r²SCAN+rVV10 run on parallel-stacked SnS₂ (top)/HfS₂ (bottom) bilayer in the AbC BcA configuration, atomic planes listed from the bottom, A/B/C for anions, layers strained to share one in-plane unit cell (remark: not checked against measurements) finished: stacking energy relative to AbC AbC = 11.06 meV per unit cell, interlayer separation measured between the facing planes of atoms = 3.128 Å, electrostatic potential step Δφ across the slab (vacuum above minus below) = -47.5 mV, rigid-layer shear (C) mode frequency = 13.8 cm⁻¹, out-of-plane rigid-layer mode frequency = 31.3 cm⁻¹, areal density of electrons transferred from the bottom to the top layer = 1.40 ×10¹² cm⁻²
r²SCAN+rVV10 run on freestanding Ga₂O₃ membrane with (001) faces and 6 cation layers, taken from the β polymorph (C2/m), indexed on a 12.2 × 3.0 × 5.8 Å cell, 2×1 cell, with 1 × (O replaced by 2 F) on each face per 37 Å² cell (remark: not checked against measurements) finished: E_surf (mean of both faces, relative to the crystal and free HF and H2O at 0 K) = 0.89 J/m^2, energy relative to the bulk β (C2/m) phase and free HF and H2O at 0 K = 172.3 meV per cation, surface reaction energy for HF on the bare film, per O swapped for 2 F with H₂O eliminated (negative if downhill) = -2.279 eV, size of the vacuum-level shift from one face to the other = 0.00 eV, Δ(E_vac − E_VBM) relative to the bare film (bulk VBM, mean of the two faces) = -1.09 eV
ωB97M-V//ωB97X-D3(BJ) run on the gas-phase dissociation In(dmae)⁺ → In + dmae⁺ (rearranged), dmae: 2-dimethylaminoethoxo (remark: not checked against measurements) finished: dissociation energy (T = 0 K) = 1.03 eV
optB88-vdW//rev-vdW-DF2 run on the reaction CCCC* → 2 C2* on Al/Ir-terminated IrAl(110) (remark: the same calculation in rev-vdW-DF2 missed its lab check) finished: Ea from the adsorbed reactant = 1.34 eV
r2SCAN run on Co at the Σ3 (112)[1-10] symmetric tilt grain boundary in fcc Cu, substituting for Cu 1.1 Å from the boundary plane, one solute atom per 0.63 nm² (remark: this method missed its lab check) finished: segregation energy relative to a substitutional site in bulk Cu (negative = favorable segregation) = 0.06 eV
optB88-vdW//rev-vdW-DF2 run on surface reaction Al(CH₃)₂Cl_ads → Al(CH₃)Cl_ads + CH₃_ads at the Al-terminated (001) surface of θ-CuAl₂ (remark: the same calculation in rev-vdW-DF2 missed its lab check) finished: Ea from the adsorbed reactant = 0.40 eV, transition-state level on the energy profile, with the gas-phase reactant as zero = -0.99 eV
r²SCAN on r²SCAN+rVV10 geometries run on Ru(0001), with a quarter layer of O in hcp hollows (2×2), surface Ru atom (bonded to O and 9 Ru, and to O of the adsorbate; 1.1 Å below the adsorbate-free surface's top heavy atom; one of 2 alike) beside intact adsorbed butanal, coverage 0.99 per nm² finished: net Bader charge of the ruthenium atom in the ground state = 0.41 e, final-state partial charge on Ru from Bader analysis, including the charge of the core hole = 0.07 e
HSE06-D3//r²SCAN+rVV10 run on SiCl₄* on rutile SnO₂(110) fluorinated with 4.7 on-top and 4.7 bridging F per nm², molecular adsorption, coverage 0.78 nm⁻² (remark: not checked against measurements; depends on the slab's thickness; at best metastable, as a reacted form is lower in r2SCAN+rVV10) finished: binding energy to the surface (negative if bound) = -0.53 eV
HSE06 run on α-quartz SiO2 [P3221], interstitial F (remark: a lower state may be missing; the guest may have taken a host atom's site; this method missed its lab check) finished: highest stable charge q = 1 e
RPBE//r²SCAN+rVV10 run on SrF₂ surface with (111) orientation, reaction Sr* + 2 F* + CH4(g) → Sr vacancy + SrF(CH3)(g) + HF(g) at a top Sr atom (originally bonded to 7 F), surface area of 1.29 nm² per cell (remark: r2SCAN+rVV10 missed its lab check on which materials etch) finished: overall energy of reaction per atom etched = 7.71 eV
r²SCAN+rVV10 run on bare Mo(110) surface, band of the C-C stretch of CH3 bonded to C (mixed with the rock of CH3 bonded to C; skeletal bend at S bonded to C and three Mo; one mode per cell) at the reacting site after the step EtSH → SEt* + H* (EtSH dissociates at a bond to H), in-plane cell area of 1.1 nm² (remark: such values missed their lab check in r2SCAN+rVV10; the product may have lower forms) finished: harmonic frequency = 1060 cm⁻¹, ω_harm (D in place of H) = 902 cm⁻¹
ωB97X-D3(BJ) run on gaseous WCl4(NH2), name: amidotetrachlorotungsten finished: zero-point energy = 0.881 eV, smallest harmonic wavenumber = 82 cm⁻¹, highest ν_harm = 3667 cm⁻¹
r²SCAN+rVV10//rev-vdW-DF2 run on CH₂CH(a) → CH₂(a) + CH(a) on the Si-terminated (111) surface of TiSi₂ with the C54 structure (remark: not checked against measurements) finished: energy change of the surface reaction, each species adsorbed on its own = 0.24 eV
one-shot HSE06 on r²SCAN+rVV10 orbitals and geometries run on slab model of the monoclinic HfO₂ (011) surface (P21/c, free-standing, 8 cation layers), NH-for-O exchange at a coverage of 1 per 37 Å² on each surface (remark: not checked against measurements; sensitive to the arrangement of H; the k-mesh can miss a band edge) finished: ionisation potential averaged over the two faces = 6.84 eV, electron affinity referenced to the mean vacuum level of the two surfaces = 1.44 eV, calculated Eg (counting any surface states) = 5.40 eV
ωB97X-D3(BJ) run on gaseous CoCl(CO)3⁺, quartet, cation of: tricarbonylchlorocobalt (remark: a ground state's spin is unsure) finished: zero-point energy = 0.647 eV, smallest harmonic wavenumber = 52 cm⁻¹, highest ν_harm = 2347 cm⁻¹
HSE06 on r²SCAN+rVV10 geometries run on Zr in place of Al at the 180° domain wall on (21-30) in wurtzite AlN, an IDB* with a kink every 2½ cells, whose step moves those kinks, charge +1, one defect per 82 Å² of wall (remark: not checked against measurements; uncorrected for its images' field, which can attract the wall) finished: energy barrier for the domain wall to step through the defect in the easier direction = 0.694 eV, energy barrier for the domain wall to step through the defect in the harder direction = 0.705 eV, overall energy barrier for the domain wall to pass the defect, easier direction = 1.106 eV, maximum cumulative energy rise as the domain wall passes the defect, harder direction = 1.112 eV